{"compound": "CuSb3", "space_group": "#166", "method": "r²SCAN+rVV10", "magnetic moment [μB per atom]": 0.00}
{"compound": "MgZnPN3", "space_group": "#9", "method": "r²SCAN+rVV10", "magnetic moment [μB per atom]": 0.00}
{"compound": "Ti3W", "space_group": "#225", "method": "r2SCAN", "magnetic moment [μB per atom]": 0.54}
{"compound": "ZnGaPS", "space_group": "#160", "method": "r2SCAN", "magnetic moment [μB per atom]": 0.00}
{"compound": "In3GaAs4", "space_group": "#215", "method": "r²SCAN+rVV10", "magnetic moment [μB per atom]": 0.00}
{"compound": "double perovskite LiLa2OsO6", "method": "r2SCAN", "magnetic moment [μB per atom]": 0.00}
{"compound": "CdSnGeSbP", "space_group": "#1", "method": "HSE06", "magnetic moment [μB per atom]": 0.00}
{"compound": "HgZn3O4", "space_group": "#31", "method": "r²SCANh", "magnetic moment [μB per atom]": 0.00}
{"compound": "Zr4ON3", "space_group": "#221", "method": "optB86b-vdW", "magnetic moment [μB per atom]": 0.00}
{"compound": "Hg2TeO4", "space_group": "#14", "method": "r²SCAN+rVV10", "magnetic moment [μB per atom]": 0.00}
{"compound": "LiYB", "space_group": "#63", "method": "r2SCAN", "magnetic moment [μB per atom]": 0.00}
{"compound": "Y2Ti3O9", "space_group": "#33", "method": "r²SCAN+rVV10", "magnetic moment [μB per atom]": 0.00}
{"compound": "α-lanthanum metaborate", "method": "HSE06", "magnetic moment [μB per atom]": 0.00}
{"compound": "Y8Ge5Sb", "space_group": "#82", "method": "r2SCAN", "remark": "the magnetic order is undecided", "magnetic moment [μB per atom]": 0.05}
{"compound": "Sr2Au15Sn2", "space_group": "#166", "method": "r2SCAN", "magnetic moment [μB per atom]": 0.00}
{"compound": "CaPd5Si", "space_group": "#123", "method": "r2SCAN", "magnetic moment [μB per atom]": 0.00}
{"compound": "Li2BaSnTe4", "space_group": "I-42m", "method": "HSE06", "magnetic moment [μB per atom]": 0.00}
{"compound": "NdPdCl", "space_group": "#164", "method": "r²SCAN+rVV10", "remark": "4f moments left out", "magnetic moment [μB per atom]": 0.00}
{"compound": "In2SbAs", "space_group": "I-42d", "method": "r²SCAN+rVV10", "magnetic moment [μB per atom]": 0.00}
{"compound": "Sr3BiO", "space_group": "#221", "method": "r²SCAN+rVV10", "magnetic moment [μB per atom]": 0.00}
{"compound": "Zr8N5", "space_group": "#115", "method": "r2SCAN", "magnetic moment [μB per atom]": 0.00}
{"compound": "CdSnSb2", "space_group": "#122", "method": "r2SCAN", "magnetic moment [μB per atom]": 0.00}
{"compound": "Cu3AlSe4", "space_group": "#121", "method": "r2SCAN", "magnetic moment [μB per atom]": 0.00}
{"compound": "Mg3MnSe4", "space_group": "#215", "method": "r²SCAN+rVV10", "magnetic moment [μB per atom]": 0.00}